Computed values

Ba2AuCu (11-20) (space group No. 160), 6.8 Å thick film; r²SCAN; calculated bandgap: 0.00 eV
Hf2NiC (001) (space group No. 63), 6.7 Å thick film; r²SCAN; calculated bandgap: 0.00 eV
ordered Mg0.5Hg0.5S (010) (space group No. 33), 12.2 Å thick film; AM05; calculated bandgap: 2.03 eV
Tl2HgBr4 (100) (space group No. 12), 11.8 Å thick film; r²SCAN; calculated bandgap: 2.30 eV
Pt2SnBi (11-20) (space group No. 187), 6.4 Å thick film; HSE12s; calculated bandgap: 0.00 eV
Hf2GeN (11-20) (space group No. 194), 8.0 Å thick film; HSE06; calculated bandgap: 0.00 eV
Sn3Se3S (space group No. 11), 2D sheet, 1 monolayer; r2SCAN+rVV10; calculated bandgap: 0.44 eV
Mn4BrClI10 (space group Imm2); r2SCAN+rVV10; calculated bandgap: 0.00 eV
Ta3W2Mo (space group No. 10); HSE06; calculated bandgap: 0.00 eV
Au3Sn3Bi (space group No. 148); r2SCAN+SOC; calculated bandgap: 0.00 eV
SrCaNF (11-20) (space group No. 160), 7.2 Å thick film; GGA-PBEsol; calculated bandgap: 0.78 eV
BaZnSe2 (101) (space group No. 84), 4.3 Å thick film; GGA-PBEsol; calculated bandgap: 2.18 eV